Calculated properties

formula; space group; case; functional; remark; result
tetragonal SrTiO₃(001), SrO-ended, hydroxylated and restructured, bearing OH bridged between two Sr as well as lattice OH, with 0.8 HF nm⁻² adsorbed; -; 1.21 nm² surface cell; RPBE//r²SCAN+rVV10; a rebuilt layer, which a real surface needn't reach; change in the vacuum level from the unmodified surface, with potentials aligned deep in the slab 0.08 eV
SiH3(NEt2) adsorbed on Si(111), with one H on each top Si atom; -; coverage 0.87 per nm², intact; ωB97M-V//r²SCAN+rVV10; not checked against measurements; energy of adsorption, negative when adsorption is favorable -0.48 eV
a bilayer of PtSSe (S-Pt-Se from the bottom) on PtSSe (Se-Pt-S from the bottom) in AcB AcB stacking; -; sites lettered from the bottom, anions in capitals; LDA; not checked against measurements; "absolute VBM position (referenced to the vacuum above) -4.824 eV; conduction band edge with respect to the vacuum level above the slab -4.577 eV"
zinc-blende cadmium(II) sulfide; -; Ir-on-Cd substitution; HSE06; "spin-orbit coupling matters here, and is left out; less sure for a partly filled d or f shell; a charge may not be stable"; "(+3/+2) level relative to the valence band maximum 0.05 eV; (+3/+2) level's depth below the conduction band minimum 2.06 eV"
(10-14) MnCl₂; -; reaction Mn* + 2 Cl* + 2 Hacnac(g) → Mn vacancy + Mn(acnac)2(g) + 2 HCl(g) (acnac = 4-iminopent-2-en-2-olate) at a top Mn atom (originally bonded to 5 Cl), 1.58 nm² surface cell; r²SCAN+rVV10; "this method missed its lab check on which materials etch; a structure isn't fully relaxed; another spin state is close in energy"; overall reaction energy per removed atom 3.01 eV
c-indium sesquioxide; -; N-on-O substitution, -1 charge state, 1 × 10²⁰ defects per cm³, excluding phonon scattering by free carriers; r²SCAN + T-matrix and Boltzmann transport; "this method missed its lab check on dopants that give free carriers; the defect's scattering is probably a little low"; lattice thermal conductivity κ_L at 300 K including only the force-constant perturbation of the defect 13.2 W/m·K
Si₀.₅Ge₀.₅(100), dimers OH-terminated on Si and H-terminated on Ge, alternating sides along the row; -; band of the Ge-H stretch of GeH bonded to Ge and two Si (one mode per cell) at the reacting site before the step O-H* + Hf(NMe2)4 → O-Hf(NMe2)3* + HNMe2, cell area 1.2 nm²; r²SCAN+rVV10; one random arrangement of the alloy; "⟨d⟩ of the stretching bonds 1.545 Å; Cartesian spring constant between the bonded atoms along the internuclear axis 14.6 eV/Å²"
p(2×1)-O/Mo(110) (0.5 ML, threefold hollow); -; "C atom (in C9H21O3Ti; bonded to H, O and 2 C; one of 3 alike) of reacted Ti(OiPr)4 (split into C9H21O3Ti (on Mo and O) and C3H7O (on Mo)), 0.55 nm⁻² coverage"; PBEsol ΔSCF on r²SCAN+rVV10 geometries; "its lab check passed, but had no case like this; other products may be lower"; C 1s binding energy (referenced to the Fermi level, calibrated to one measured line) 286.05 eV
InGaZnO₄ (indium gallium zinc oxide); P2/m, monoclinic; Sn–Zn complex (Sn_In–Zn_Ga), ordered cation arrangement, at the In site with 6 O nearest neighbours, mean distance 2.19 Å, net magnetization 1 μB in charge state +1 and 0 μB in charge state 0; DD-r²SCAN; such values missed their lab check; "vertical emission energy for radiative electron capture at charge state +1 1.83 eV; vertical defect-to-conduction-band transition energy, initial charge 0 4.02 eV; vertical emission energy for radiative hole capture at charge state 0 0.06 eV; vertical photoionisation energy for hole release from charge state +1 2.25 eV"
GeSe₂ glass; -; one HCl molecule, diffusion bottleneck in a single cell, its center 2.49 Å from the closest atom of the guest-free glass, closest contact d(H–Se) = 2.13 Å; r²SCAN+rVV10; "not checked against measurements; a learned potential made the glass; one of the path's saddles is unconfirmed, so the barrier may be too low"; "permeation energy barrier ΔE_perm (top of the easiest pathway through the glass, with the free gas as zero) 0.51 eV; migration barrier from the lowest-energy site to the highest saddle point on the most favorable path through the glass 0.97 eV; change in the permeation barrier due to zero-point motion 0.04 eV"
Cu(hfac)2 adsorbed on Al/Cu-terminated θ-CuAl2(101); -; hfac: hexafluoroacetylacetonate; rev-vdW-DF2; "this method missed its lab check on binding energies; a bond is so stretched that an adsorbate may be little more than its pieces; some starts fell apart, so it may be short-lived"; "adsorption free energy in the harmonic approximation at 200 °C and 10 Pa -2.45 eV; adsorption free energy in the harmonic approximation at 300 °C and 10 Pa -2.16 eV; adsorption free energy in the harmonic approximation at 400 °C and 10 Pa -1.87 eV"
adsorbate-free Rh(111); -; C atom (bonded to O and 3 C) of intact adsorbed tBuOH, 1.01 nm⁻² coverage; r²SCAN on r²SCAN+rVV10 geometries; -; "Bader charge on C in the ground state 0.44 e; Bader charge on C in the core-hole state, including the charge of the hole -0.61 e; ΔN_Bader of the adsorbate (core-hole state minus ground state, overestimates charge transfer) 0.39"
argutite (germanium oxide); -; As–N complex (As_Ge–N_O), charge 0, Cs symmetry, atom: the defect's N, with 1 As and 2 Ge as neighbours; r2SCAN; -; "Einstein frequency along the stiffest axis (all other atoms fixed) 918 cm-1; Einstein-oscillator wavenumber ν̃_E for one atom vibrating along its second-stiffest axis in an otherwise rigid lattice 789 cm-1; lowest principal Einstein frequency of the atom with the rest of the lattice held fixed 384 cm-1"
surface-hydroxylated α-Al₂O₃(0001) with bridge-bonded OH at an areal density of 15.3 nm⁻²; -; band of the antisymmetric C-H stretch of CH3 bonded to Si (4 modes per cell) at the reacting site before the step O-H* + O-SiMe2(NMe2)* → (O)2SiMe2* + HNMe2 (earlier: SiMe2(NMe2)2 binds at O-H and loses NMe2 as HNMe2), cell area 1.4 nm²; rev-vdW-DF2; such values missed their lab check in r2SCAN+rVV10; mean harmonic wavenumber weighted by IR intensity 3000 cm-1
freestanding anatase-phase (I41/amd) TiO₂ nanosheet with (101) faces and 6 cation layers; -; (2×1) surface supercell, unpassivated, 2 Ga_Ti + 1 V_O per 39 Å², dopants in the top cation layer; r²SCAN+rVV10; "not checked against measurements; the k-mesh can miss a band edge"; "E_vac − E_VBM at the surface closest to the dopants 7.25 eV; IP (far surface) 7.71 eV; electron affinity of the surface near the dopants 4.61 eV; EA (far face) 5.07 eV; theoretical energy gap (counting any surface states) 2.63 eV"
wurtzite GaN; P63mc; Fe on Ga's site next to Ge on Ga's site, charge +1, spin 5/2, about Cs symmetry, nucleus: Ga with 4 N at 1.94 to 1.95 Å, 3.18 Å from the atom with the most spin, mean of 2 alike; PBEsol on HSE06 geometries; the isotropic part lacks core polarization; "isotropic hf interaction constant a of ⁶⁹Ga 8.66 MHz; Ga-69 dipolar hyperfine constant A_dip (A∥ = A_iso + 2A_dip) 1.28 MHz"